DFT results

r2SCAN+D3(BJ)-ATM run on 8H-SiC in P6_3mc, -1.5% [1-100] uniaxial strain finished: calculated band gap Eg = 1.92 eV [experimental value: unstrained SiC (8H, P63mc): band gap = 2.86 eV (indirect, exciton gap)]
HSE06 hybrid DFT run on TaS in Cm finished: calculated band gap Eg = 0.00 eV
DFT-LDA run on Al3P2As in P6_3mc finished: harmonic mean of the directional hole effective masses = 0.351 mₑ
r2SCAN meta-GGA run on Cs2CuAuI6 in I4/mmm finished: harmonic mean of the directional hole effective masses = 0.388 mₑ
HSE06+D3(BJ) run on TeS2 in P-3m1, -1.5% isotropic strain within the (0001) plane finished: calculated band gap Eg = 0.89 eV
GW (G₀W₀@HSE06) run on MgPbF6 in R-3 finished: calculated band gap Eg = 7.49 eV
GGA-PBEsol run on NiSiO3 in R-3 (remark: without LO-TO splitting) finished: top zone-centre optical mode = 752 cm^-1
GGA-PBEsol run on NaCd2AlSe3S in Cm finished: ΘD (elastic) = 197.1 K
GGA-PBEsol run on MgZnHfO4 in Cm finished: E_form = -2.65 eV per atom
r2SCAN meta-GGA run on Bi2S3 in R-3c finished: length of lattice vector a = 7.172 Å, unit-cell edge length c = 18.74 Å, mass density = 6.137 g cm⁻³, avg. NN distance rNN = 2.800 Å [experimental value: Bi2S3 (bismuthinite, Pnma): density = 6.78 g/cm³]
GGA-PBEsol run on VO in P4/nmm, +1.5% shear strain between [100] and [001] finished: avg. NN distance rNN = 2.034 Å, shortest O–neighbor distance in the first coordination shell = 2.034 Å, d_max from O to its first coordination shell = 2.118 Å
r2SCAN+SOC run on ZrPt2Cu in I4/mmm finished: N(E) within ~0.2 eV of EF = 0.387 states/eV per atom, mean Fermi velocity ⟨vF⟩ = 5.512 10⁵ m/s